{"formula": "Sr3NiNb2O9", "sg": "P-3m1", "xc": "HSE03", "calculated bandgap [eV]": 3.70}
{"formula": "LaCo", "sg": "P6_3/mmc", "case": "-1% biaxial strain in the (0001) plane", "xc": "DFT (LDA)", "remark": "doubtful: the run may have ended in a false, metastable or unconverged electronic or spin state", "total magnetic moment per atom [μB per atom]": 0.00}
{"formula": "Y3SnN", "sg": "Pm-3m", "xc": "DFT-r2SCAN", "remark": "doubtful: two programs disagree under PBEsol", "volume [Å³/atom]": 22.0}
{"formula": "Ti2CN", "sg": "C2/m", "case": "+1.5% uniaxial strain along [100]", "xc": "DFT-PBEsol", "DOS within ~0.2 eV of E_F [states/eV per atom]": 0.321, "E_strain [meV atom⁻¹]": 2.929, "longitudinal stress in uniaxial tension (+) or compression (−) [GPa]": 7.068}